First-principles data

Formula & Space group & Theory & Remark & Product ρλ of resistivity and mean free path (constant mean free path, xx, along a) [×10⁻¹⁶ Ω m²] & Product ρλ of resistivity and mean free path (constant mean free path, yy, along b) [×10⁻¹⁶ Ω m²] & Product ρλ of resistivity and mean free path (constant mean free path, zz) [×10⁻¹⁶ Ω m²] & Product ρλ of resistivity and mean free path (constant mean free path, xz) [×10⁻¹⁶ Ω m²] & Product ρλ of resistivity and mean free path (constant mean free path, averaged over directions) [×10⁻¹⁶ Ω m²] \\
\hline
η2-CuAl & C2/m & RPBE & not checked against measurements & 14.8 & 10.9 & 12.1 & 1.81 & 12.3 \\